rhombohedral HgCd4Se2Te3 (R3m) by SevenNet-0 (machine-learned potential) -> elastic stiffness coefficient c44 9.07 GPa, Poisson's ratio (Hill) 0.375, aggregate compressional wave velocity VP 2.910 km s⁻¹, polycrystalline shear wave velocity 1.300 km s⁻¹, ΘD (elastic) 135.0 K
trigonal HfZr3Se6Te2 (P3m1) by HSE06+D3(BJ) -> D(E) averaged from about 0.4 eV below to about 0.4 eV above EF 0.143 states/eV per atom
monoclinic CdZn5SSe5 (Cm), sheared by +2.4% between the [001] and [010] axes by r2SCAN -> theoretical smallest direct gap 1.739 eV
hexagonal YAgGe (P6_3mc) by MACE-MPA-0 (machine-learned potential) -> lowest optical phonon frequency at Γ (imaginary shown as negative) 89.67 cm^-1